Computed values

Task: estimate the PBEsol on r²SCAN+rVV10 geometries result for a shorted capacitor of wurtzite Al0.67Sc0.33N (0001) between Mo(110) electrodes (8 cation planes thick, ordered alloy with zigzag chains of the rarer cation, bcc Mo strained to fit the film, abrupt single-domain model, with Ru in place of the metal of the electrode's first plane at its top interface) (remark: not checked against measurements; an electrode reconstructed).
Answer: ΔΦ_Bn (mean of top and bottom interfaces, up minus down polarization) -0.24 eV and E_up − E_down per unit area -0.79 J/m²

Q: What does r²SCAN+rVV10 give for the etch step (*Ge)(*GeH)2GeH + Br(g) → (*Ge)(*GeH)2Ge• + HBr(g) (Br• taking H) on hydrogen-terminated germanium (110) with one Ge-H bond per top-layer atom (supercell cross-section 1.36 nm²) (remark: other bonds change too; without the halogen atom's spin-orbit coupling)?
A: The zero-point correction ΔE_ZPE to the energy of reaction from isolated reactants to isolated products is -0.04 eV.